Simulation summary

Task: estimate the r²SCAN + SOC result for rhombohedral Ag1 Ca3 S8 Y3 (R-3m, #166).
Answer: band gap Eg including spin-orbit coupling (r2SCAN) 0.46 eV

Q: What does r2SCAN give for orthorhombic Cu1 Ir1 Rh1 Ti1 (Pmmm, #47)?
A: The incompressibility is 240 GPa.

Q: What does r²SCAN+rVV10 give for orthorhombic Bi2 Co1 La5 (Pbam, #55)?
A: The average interband ε₂ between 800 and 2500 nm is 28.

Q: What does HSE06 give for orthorhombic Br5 Cd1 Li1 Na2 (Cmc21, #36)?
A: The calculated band gap Eg is 4.12 eV.